Computed values

NiAl [Pm-3m], antisite disorder, long-range order parameter 0.75, where 1 is ordered and 0 random, atoms at rest, averaged over directions by LDA + Kubo-Greenwood on PBEsol geometries (remark: not checked against measurements) -> residual resistivity 35.4 μΩ cm
orthorhombic iridium monosilicide [Pnma], randomly distributed substitutional Si on Ir sites, 12.0 per 100 lattice sites, or 24% of the Ir sites, atoms at rest, averaged over directions by r²SCAN + Kubo-Greenwood on PBEsol geometries (remark: not checked against measurements; the true value may be far higher, owing to localization; part may come from the host's own distortion; a cell changed shape, which a film might not allow) -> residual resistivity 427 μΩ cm, residual resistivity per defect concentration 36 μΩ cm per % of sites
cubic titanium(III) nitride [Fm-3m], randomly distributed substitutional H on N sites, 5.8 per 100 lattice sites, or 12% of the N sites, atoms at rest, averaged over directions by PBEsol + Kubo-Greenwood (remark: not checked against measurements) -> residual resistivity 68.4 μΩ cm, residual resistivity per defect concentration 12 μΩ cm per % of sites
cubic wolfram [Im-3m], randomly located hydrogen interstitial defects (H_i), 3.0 per 100 lattice sites, atoms at rest, averaged over directions by r²SCAN + Kubo-Greenwood on PBEsol geometries (remark: not checked against measurements; the extrapolation to zero broadening is over 20% unsure) -> residual resistivity 1.8 μΩ cm, residual resistivity per defect concentration 0.60 μΩ cm per % of sites
tetragonal zirconium trialuminide [I4/mmm], anti-site disordering, D023 structure, long-range order parameter 0.74, where 1 is ordered and 0 random, atoms at rest, averaged over directions by r²SCAN + Kubo-Greenwood on PBEsol geometries (remark: not checked against measurements) -> residual resistivity 149 μΩ cm
cubic Al<sub>3</sub>Li [Pm-3m], randomly distributed substitutional Al on Li sites, 5.8 per 100 lattice sites, or 23% of the Li sites, atoms at rest, averaged over directions by PBEsol + Kubo-Greenwood (remark: not checked against measurements) -> residual resistivity 8.2 μΩ cm, residual resistivity per defect concentration 1.4 μΩ cm per % of sites
orthorhombic Ni<sub>5</sub>Al<sub>3</sub> [Cmmm], randomly distributed Ni vacancies, 6.2 per 100 lattice sites, or 10% of the Ni sites, atoms at rest, averaged over directions by LDA + Kubo-Greenwood on PBEsol geometries (remark: not checked against measurements; may be somewhat high, as the method gives the perfect crystal a resistivity too; a cell changed shape, which a film might not allow) -> residual resistivity 53.5 μΩ cm, residual resistivity per defect concentration 8.6 μΩ cm per % of sites
tetragonal titanium trialuminide [I4/mmm], randomly distributed Ti vacancies, D022 structure, 12.0 per 100 lattice sites, or 48% of the Ti sites, atoms at rest, averaged over directions by LDA + Kubo-Greenwood on PBEsol geometries (remark: not checked against measurements; many defects may have changed form on relaxing; a cell changed shape, which a film might not allow) -> residual resistivity 121 μΩ cm, residual resistivity per defect concentration 10 μΩ cm per % of sites